With DFT-r2SCAN, we obtain for TiNi2Ga/InGaAs2 (001) an areal energy density of the interface of 0.83 J/m^2.
Calculations on Zr2Si/Si (110), with interfacial Sn with DFT-r2SCAN yield an areal energy density of the interface of 0.79 J/m^2.
With DFT-r2SCAN, we obtain for AuZn/3C-SiC (110) an areal energy density of the interface of 1.74 J/m^2.
With DFT-r2SCAN, we obtain for LaZn5/GaN (000-1) an areal energy density of the interface of 1.04 J/m^2.
Calculations on Sc5Sn3/GaAs (001) with DFT-r2SCAN yield an areal energy density of the interface of -0.60 J/m^2.
Calculations on Y/InAlP2 (110) with DFT-r2SCAN yield an areal energy density of the interface of -2.89 J/m^2.
With DFT-r2SCAN, we obtain for HfW2/AlN (000-1) an areal energy density of the interface of 1.86 J/m^2.
With DFT-r2SCAN, we obtain for PtSn2/InP (110) an areal energy density of the interface of 0.77 J/m^2.
Calculations on NbGa3/BP (001) with DFT-r2SCAN yield an areal energy density of the interface of 1.53 J/m^2.
Calculations on TiPt3/InP (001) with DFT-r2SCAN yield an areal energy density of the interface of 0.68 J/m^2.
With DFT-r2SCAN, we obtain for Hf4CuSi4/GaP (001) an areal energy density of the interface of 0.38 J/m^2.
With DFT-r2SCAN, we obtain for Ni3Si/Si (110), with interfacial H an areal energy density of the interface of 0.64 J/m^2.